Calculated properties

Q: What does HSE06 hybrid DFT give for the N_O-N_O associate in α-Al₂O₃ (charge +1, spin 1/2, about C1 symmetry, nucleus: Al with 4 O at 1.76 to 2.22 Å and 2 N at 1.86 to 2.05 Å, 2.05 Å from the atom with the most spin) (remark: the isotropic part lacks core polarization)?
A: The isotropic ²⁷Al hyperfine coupling a is -22.2 MHz and the axial ²⁷Al hyperfine coupling b (A∥ = a + 2b) is 3.88 MHz.

Task: estimate the HSE06 hybrid DFT result for Nᵢ in w-AlN (charge -2, spin 1/2, about Cs symmetry, nucleus: Al with 4 N at 1.75 to 1.92 Å, 1.75 Å from the atom with the most spin) (remark: this charge is never the stable one; the isotropic part lacks core polarization).
Answer: isotropic ²⁷Al hyperfine coupling a -17.1 MHz and axial ²⁷Al hyperfine coupling b (A∥ = a + 2b) 2.52 MHz